Simulation summary

When a neutral Bi vacancy (VBi) in a sheet of CdBiO2Cl (20-site supercell) is calculated with PBEsol (remark: doubtful), the valence band maximum below the vacuum level is 6.35 eV.
We ran r2SCAN on the (11-20) surface of trigonal KNaGe7 in P3m1 (6.3 Å slab) (remark: doubtful: it includes the strain energy of another functional's geometry) and found that its E_surf is 0.26 J/m2.
When B4PN3 in P-43m is calculated with LDA, the electron effective mass m* is 0.35 m_0.
We ran MACE-MPA-0 (machine-learned potential) on the (11-20) surface of Ca2NI in R-3m (5.6 Å film) and found that its E_surf is 0.65 J/m2.
When Sn2SiGeO8 in Immm is calculated with MS2 (remark: doubtful: it includes the strain energy of another functional's geometry), the enthalpy of mixing ΔH_mix from the Cmmm end members SnGeO4 and SnSiO4 is 3.314 meV/atom.
We ran PBE on the (001) surface of HfZrO4 in P21/c (8.1 Å film) and found that its valence band maximum below the vacuum level is 6.31 eV.
When trigonal In3GaTe2Se2 in P3m1 is calculated with TPSS, the calculated energy gap between occupied and unoccupied states is 0.171 eV.
We ran r2SCAN+D4 on a neutral K vacancy (VK) in tetragonal KNaMg2As2 in P4mm (24-atom cell, chemical potentials of the pure elements) (remark: doubtful: it includes the strain energy of another functional's geometry) and found that its formation energy is 2.18 eV.
When monoclinic Al5In3P2As2Sb4 in Cm is calculated with PBEsol, the mean nearest-neighbour (NN) distance of indium for a coordination number of 4 is 2.675 angstrom and the mean nearest-neighbour (NN) distance of aluminum for a coordination number of 4 is 2.562 angstrom.
We ran PBEsol on trigonal ordered Ga0.5Al0.5Bi in P3m1 (biaxially strained by +2% in the (0001) plane) and found that its a is 4.560 angstrom and its cell length c is 7.290 angstrom.
When the (11-20) surface of trigonal BeZn2S2Se in P3m1 (5.6 Å slab) is calculated with HSE06@PBE, the calculated band-gap energy is 3.22 eV.
When Ni on the Fe site (NiFe) in monoclinic NaFeO2 (sodium ferrite) in C2/m (sublattice concentration 1/8) is calculated with PBEsol (remark: doubtful: the run may have ended in a false, metastable or unconverged electronic or spin state), the ΔE_sub is 1.19 eV.